Q: What does DFT (r2SCAN) give for a 2D sheet of SnSc₂Te₄ (tin scandium telluride)?
A: The CBM depth below vacuum is 4.52 eV.